First-principles data

Formula & Case & Theory & Remark & Result \\
\hline
second intermediate in the aqueous cleavage of the Si-C bond of Si(CH2SiH3)2(OH)-CH2SiH3 (a cluster model of SiC or SiCO) by acid hydrolysis with H3O⁺ & 3 further explicit waters, etchant at 1 mol/L, dissociative path; at this point: with the bond broken and nothing in its place & B3LYP-D4/C-PCM & - & Si-C bond distance (bond to the leaving group) 3.926 Å \\
gaseous SiMe(OH)⁻ & doublet, anion of: hydroxo(methyl)silicon & ωB97X-D3(BJ) & more diffuse functions might bind the anion more; the ion is at best metastable & interatomic distance d(Si-C) 1.942 Å; interatomic distance d(Si-O) 1.754 Å; θ_C-Si-O 95 ° \\
intermediate in the aqueous cleavage of the Si-C bond of Si(OH)3-C2H5 (a cluster model of a low-k film, as made or after a plasma) by OH⁻ & 3 further explicit waters, etchant at 1 mol/L, associative path; at this point: adduct & B3LYP-D4/C-PCM & - & Si-C bond distance (bond to the leaving group) 1.892 Å \\
the second transition state in the aqueous cleavage of the Si-C bond of Si(OSiH3)(OH)2-CH3 (a cluster model of a low-k organosilicate) by water & 3 further explicit waters, in pure water, associative path; at this point: 2 H transfers & B3LYP-D4/C-PCM & - & Si-C bond distance (bond to the leaving group) 1.881 Å; absolute value of the imaginary frequency 528 1/cm \\